Simulation summary

ordered W$_{0.25}$Mo$_{0.75}$O$_{2}$ (P2/m, No. 10)
functional: DFT-PBEsol
enthalpy of formation: -2.01 eV atom⁻¹

HfTaNbC$_{3}$ (P$\bar{3}$m1, No. 164), P$\bar{3}$m1 configuration, 33% heteroatomic pairs
functional: DFT-PBE
enthalpy of formation: -0.78 eV atom⁻¹

InGaPBi (P3m1, No. 156)
functional: DFT-PBE
enthalpy of formation: 0.03 eV atom⁻¹

Ta2TiC3 (P-3m1)
functional: WC
remark: doubtful: it includes the strain energy of another functional's geometry
enthalpy of formation: -0.84 eV atom⁻¹

Al$_{2}$NP (P3m1, No. 156)
functional: DFT (LDA)
enthalpy of formation: -0.81 eV atom⁻¹

KVSe2 (C2/c)
functional: DFT-PBEsol
enthalpy of formation: -0.87 eV atom⁻¹

Cs2ZrF6 (P-3m1)
functional: PET-MAD-S 1.6 (machine-learned potential)
enthalpy of formation: -3.72 eV atom⁻¹

ordered Ga$_{0.5}$Al$_{1.5}$S$_{3}$ (R3, No. 146)
functional: PET-OMat-S (machine-learned potential)
enthalpy of formation: -0.88 eV atom⁻¹